Computed values

Calculations on SrBiS2F (space group P4/nmm) with r²SCAN with spin–orbit coupling (remark: The undoped crystal's own electrons and holes change the coefficient by 10 μV/K or more up to 10¹⁸ per cm³ at 600 K and up to 10¹⁹ at 900 K, and the second set's often at heavier doping and lower temperature too. Those values, of which some even have their sign reversed, hang on the gap, and on giving electrons and holes the same relaxation time. r2SCAN usually makes a gap too narrow. HSE06 gives these bands a gap of 0.70 eV) yield an intrinsic carrier conc. (T = 300 K) of 2.3e+15 per cm³, an intrinsic carrier conc. (T = 600 K) of 6.7e+17 per cm³ and an intrinsic carrier conc. (T = 900 K) of 5.5e+18 per cm³.